First-principles data

## MgInH5 (Immm)
DFT-HSE06 results
ρ_calc: 2.814 g/cm^3
mean nearest-neighbour distance: 1.817 Å
unit cell dimension a: 3.497 Å
b lattice parameter: 6.386 Å
c-axis length: 7.619 Å
mean first-shell distance ⟨R⟩ for the H site: 1.966 Å